With PBEsol, we obtain for Fe4Ir (space group I4/m) an E_form of -0.01 eV atom⁻¹.